DFT results

crystal  symmetry  method  first-neighbor distance r(Sr–N) [Å]  first-neighbor distance r(Ca–N) [Å]  shortest Sn–Sn distance [Å]  first-neighbor distance r(Ca–Sn) [Å]
orthorhombic Sr4Ca3Sn3N2  Cmmm  r2SCAN meta-GGA  2.47  2.48  3.27  3.41